Simulation summary

bixbyite In2O3 in Ia-3, N on O's site next to Si on In's site, in its lowest form at each charge by HSE06 hybrid DFT (remark: the supercell may bias an open shell's anisotropy; not checked against measurements) => (+4/+3) charge transition level above the VBM at -1.5% hydrostatic volume change 1.078 eV, (+4/+3) charge transition level above the VBM at +1.5% hydrostatic volume change 1.401 eV, ε(+4/+3) − E_VBM at -2% (001) biaxial strain, lowest-energy orientation 1.052 eV, ε(+4/+3) − E_VBM at +2% (001) biaxial strain, lowest-energy orientation 1.534 eV, ε(+4/+3) − E_VBM for the lowest-energy orientation under [110] uniaxial stress at -1% strain 1.179 eV, ε(+4/+3) − E_VBM for the lowest-energy orientation under [110] uniaxial stress at +1% strain 1.266 eV
4H-SiC, Ga–H defect pair (Ga_Si–H_i), most stable geometry for each charge state by HSE06 hybrid DFT (remark: the pair may not be bound; its two charges lie on unlike sites or axes; not checked against measurements) => (0/-2) charge transition level above the VBM at -1.5% hydrostatic volume change 2.580 eV, (0/-2) charge transition level above the VBM at +1.5% hydrostatic volume change 2.579 eV, ε(0/-2) − E_VBM at -2% biaxial (001) strain 2.489 eV, ε(0/-2) − E_VBM for the lowest-energy orientation under [100] uniaxial stress at -1% strain 2.521 eV, ε(0/-2) − E_VBM for the lowest-energy orientation under [100] uniaxial stress at +1% strain 2.561 eV
ordered Hf0.5Zr0.5O2 in Pc, #7, Ta–O defect pair (Ta_Hf–O_i), alloy with ordered site occupancies, energetically preferred defect structure taken separately for each charge by HSE06 hybrid DFT (remark: not checked against measurements) => (+1/-1) charge transition level above the VBM at -1.5% hydrostatic volume change 2.130 eV, (+1/-1) charge transition level above the VBM at +1.5% hydrostatic volume change 2.153 eV, ε(+1/-1) − E_VBM at +2% biaxial (001) strain 2.162 eV, CTL (+1/-1) referenced to the valence band edge at -1% strain, uniaxial loading along [100] 2.099 eV, CTL (+1/-1) referenced to the valence band edge at +1% strain, uniaxial loading along [100] 2.175 eV